Compound & Case & Theory & Remark & Charge state adopted at the electrode's Fermi energy [e] & Defect-to-electrode electron transfer (Bader charge analysis) \\
\hline
an O vacancy in a stack of monoclinic HfO2(010) between TiN(001) electrodes with 7.5 more O per nm² & 9.6 Å from the electrode's outer plane at interface 1, in the monoclinic HfO2, at a site bonded to 4 Hf, 9.4×10¹³ per cm² & LAK & one site in one model & 1 & 0.37 \\
an O vacancy in a stack of monoclinic HfO2(001) between Ti3AlC(001) electrodes & 6.7 Å from the electrode's outer plane at interface 2, in the monoclinic HfO2, at a site bonded to 4 Hf, 7.5×10¹³ per cm² & LAK & one site in one model & 0.00 & 0.01 \\